Calculations on the (001) facet of ScAsSe (Pnma, no. 62) (slab thickness = 4.5 Å) with DFT (PBEsol) yield a valence band maximum below the vacuum level of 5.30 eV. With rMS-RPBEl, we obtain for the neutral Pt vacancy (site 2 of 5) in WRhPt14 (P4/mmm, no. 123) (supercell size: 32 atoms) a DOS near E_F (about ±0.4 eV) of 1.188 states/eV per atom. With sX-LDA, we obtain for the (11-20) surface of BaSrBiAt (R3m) (7.5 Å film) a valence band maximum below the vacuum level of 3.55 eV. With r2SCAN meta-GGA, we obtain for the neutral Ti vacancy in Ba2Ti2O5 (P4/mmm, no. 123) (supercell size: 36 atoms) a mean radial shift ⟨Δr⟩ of the defect's first neighbours (negative if inward) of 0.259 angstrom and a maximum atomic displacement in the host lattice of 0.375 angstrom. With r2SCAN meta-GGA, we obtain for a neutral native O interstitial in Ba2MgSbO6 (Fm-3m, no. 225) (supercell size: 30 atoms) a maximum atomic displacement in the host lattice of 0.498 angstrom. With HSE06 hybrid DFT, we obtain for Se-site P in zinc(II) selenide (ZnSe) (P42/mnm, no. 136) (substituted fraction x = 1/16) (remark: doubtful: it includes the strain energy of another functional's geometry) a substitution energy of 2.71 eV. Calculations on the (100) facet of YScGa (P4/nmm, no. 129) (slab thickness = 12.7 Å) with DFT (PBEsol) yield a calculated VBM–CBM gap of 0.00 eV. With HISS, we obtain for the neutral C vacancy (site 1 of 2) in ordered Hf0.5Ti3.5CN (Pmm2, no. 25) (supercell size: 36 atoms) a DOS near E_F (about ±0.4 eV) of 0.387 states/eV per atom. Calculations on CuIrS2 (C2/m) with HLE16 (remark: doubtful) yield an electron effective mass of 0.39 m0. With r2SCAN meta-GGA, we obtain for Mo-site Re in beta-molybdenum diboride (substituted fraction x = 1/8) a cell parameter a of 3.011 angstrom, a c-axis lattice parameter of 20.80 angstrom, an average distance from the dopant site to its 10 nearest neighbors of 2.332 angstrom and a relative change in mean atomic volume of -0.462 %. Calculations on inverse Heusler Mn2CoGa (F-43m) with PBEsol+DMFT yield a maximum PM-phase persistent d-shell moment of 2.589 μ_B and a largest instantaneous d-electron local moment of 2.985 μ_B. Calculations on the neutral Na vacancy in NaAgO (Cmme, no. 67) (24-atom supercell, elemental reference states) with r2SCAN meta-GGA yield a formation energy E_f of 2.82 eV. With r2SCAN meta-GGA, we obtain for the (101) facet of Cs2VCl4Br2 (I4/mmm, no. 139) (slab thickness = 11.9 Å) a valence band maximum below the vacuum level of 5.97 eV. With vdW-DF3-opt1, we obtain for the (11-20) facet of HfTaVC2 (R3m, no. 160) (slab thickness = 9.3 Å) (remark: doubtful: it includes the strain energy of another functional's geometry) an E_surf of 3.36 J/m². Calculations on the (101) facet of LiYS2 (I41/amd, no. 141) (slab thickness = 9.7 Å) with MACE-MPA-0 (machine-learned potential) yield an E_surf of 0.50 J/m². With mBEEF, we obtain for the neutral Sr vacancy (8-fold site) in Sr2Au2Al (C2/m, no. 12) (30-atom supercell, elemental reference states) (remark: doubtful: it includes the strain energy of another functional's geometry) a formation energy E_f of 1.56 eV.